First-principles data

## low-density amorphous structure of InGaZnO4 at 5.24 grams per cubic centimetre, Zn atom (neighbours O at 1.89, 1.95, 1.95 and 2.27 Å; nearest metal Ga at 2.85 Å), non-defective cell, melt-quench realization 7
DFT (r2SCAN) results
remark: not checked against measurements; a learned potential made the glass
ΔEB(Zn 1s, initial state) with respect to the pristine-film Zn average: 0.68 eV